Computed values

ZnMnTe2 in Pmmm was studied in PBEsol, where its d_max from Zn to its first coordination shell equals 2.836 angstrom. AlBN2 in P3m1 was studied in GW (G0W0@PBE), where its calculated E_g (direct) equals 6.350 eV. Ni3Al4 in C2/m was studied in SevenNet-l3i5 (machine-learned potential), where its volume per atom equals 14.1 Å3/atom. Within HSE06, NaLiI2O6 in Pc is found to have a calculated E_g of 3.44 eV. Within GLLB-SC, Zr3Si3N8 in Pm is found to have a calculated E_g of 3.77 eV. Within PBE, RhAl in P3m1 is found to have a K_0 of 144 GPa. MnZnOTe in P3m1 ((0001) in-plane biaxial strain of +1%) was studied in PBE, where its magnetization M equals 1.25 μB/atom. Within rev-vdW-DF2, Rb4HgP2 in R-3m (in the unit cell of K4HgP2) is found to have an electron effective mass of 0.28 mₑ. TaV2MoCN3 in P3m1 was studied in BLYP, where its density of states at the Fermi level equals 0.333 states/eV per atom. Within PBEsol, YGaTl in P-62m (in the unit cell of YGaSn) is found to have a near-Fermi-level density of states (DOS, window half-width ≈ 0.2 eV) of 0.639 states/eV per atom. Within SevenNet-l3i5+D3(BJ) (machine-learned potential), Ga2CS in R3m is found to have a VRH shear modulus G of 47.06 GPa, a Young's modulus (Voigt–Reuss–Hill average) of 123.1 GPa, a second-order elastic constant C11 of 211.0 GPa, a second-order elastic constant C12 of 89.99 GPa, a second-order elastic constant C13 of 40.58 GPa and a second-order elastic constant C33 of 204.6 GPa. Within PBEsol, Ga4SbP3As2 in Cm ((001) in-plane biaxial strain of +1%) is found to have an E_strained − E_unstrained of 0.983 meV atom⁻¹ and an average in-plane stress (σ_xx + σ_yy)/2 (tensile > 0) of 0.763 GPa. Within PBE, TiNb3Co4 in P4/mmm ((001) in-plane biaxial strain of +2%, no out-of-plane cell relaxation) is found to have a near-Fermi-level density of states (DOS, window half-width ≈ 0.2 eV) of 0.874 states/eV per atom, a spin polarisation of the electronic states near the Fermi level of 42.31 %, a largest single-site spin moment (m_max) of 1.366 Bohr magnetons, an E_strained − E_unstrained of 12.72 meV atom⁻¹ and an average in-plane stress (σ_xx + σ_yy)/2 (tensile > 0) of 7.439 GPa. Ba2AsTaS6 in R-3 was studied in PBE, where its electron effective mass equals 0.17 mₑ. AlB3N4 in P3m1 was studied in PBE (remark: doubtful), where its harmonic mean of the directional hole effective masses equals 0.994 mₑ. Li2Ag3 in I4/mmm ((001) in-plane biaxial strain of +0.8%) was studied in MACE-MPA-0 (machine-learned potential), where its E_strained − E_unstrained equals 0.202 meV atom⁻¹ and its average in-plane stress (σ_xx + σ_yy)/2 (tensile > 0) equals 0.249 GPa. AlB4P5 in R3m was studied in PBEsol, where its near-Fermi-level density of states (DOS, window half-width ≈ 0.2 eV) equals 0.101 states/eV per atom. BaSrFeBiO6 in F-43m (8 GPa) was studied in optB86b-vdW (remark: not the ground state), where its largest single-site spin moment (m_max) equals 2.364 Bohr magnetons. HfSiC2 in P3m1 was studied in PET-OMat-S (machine-learned potential), where its volume per atom equals 13.3 Å3/atom. Within HSEsol, Al8P3NAs4 in R3m is found to have a calculated E_g (direct) of 0.343 eV. ordered Cd0.5Zn0.5Te in P3m1 was studied in PBEsol, where its calculated E_g equals 0.71 eV. Hf11VO24 in Pmm2 was studied in PBE, where its density equals 9.777 g cm⁻³, its mean nearest-neighbour distance equals 2.026 angstrom, its lattice constant a equals 7.236 angstrom, its b-axis lattice constant equals 10.69 angstrom, its c lattice constant equals 5.266 angstrom and its avg. 1NN shell distance (Hf site) equals 2.201 angstrom. Within PBEsol, HfVO4 in P-421m is found to have a lattice constant a of 4.683 angstrom, a c lattice constant of 6.091 angstrom, a density of 7.294 g cm⁻³, a mean nearest-neighbour distance of 1.942 angstrom, a shortest Hf nearest-neighbour distance of 2.051 angstrom and a d_max from Hf to its first coordination shell of 2.110 angstrom. Within SevenNet-l3i5 (machine-learned potential), Ni9Sn2Sb in I4/mmm (uniaxial strain ∥ [100]: +3%, transverse dimensions constant) is found to have an E_strained − E_unstrained of 7.678 meV atom⁻¹ and a σ_uniaxial (tensile > 0) of 6.130 GPa.